- SiO adsorbed on Ru/Si-terminated CsCl-type RuSi(110): RPBE//rev-vdW-DF2 (remark: the same calculation in rev-vdW-DF2 missed its lab check on binding energies; a pose that displaces a surface atom is lower) harmonic free energy of adsorption at 10 Pa (200 °C) -0.46 eV, harmonic free energy of adsorption at 10 Pa (300 °C) -0.23 eV, harmonic free energy of adsorption at 10 Pa (400 °C) -0.01 eV
- am-Al2O3 with a surface OH concentration of 7.2 per nm², C atom (bonded to 2 H, C and N; one of 2 alike) of intact adsorbed trimethyl(pyrrolidino)silane, surface concentration Γ = 0.90 nm⁻²: r²SCAN on r²SCAN+rVV10 geometries (remark: one small patch, and a learned potential made the glass; the surface is metastable, as it has a lower form; a bond of the surface opens) Bader charge of C (ground state) 0.22 e, Bader charge of C (with the core hole, counting its charge) -0.82 e, adsorbate's gain of Bader electrons with the core hole (which overstates the charge transfer) 0.09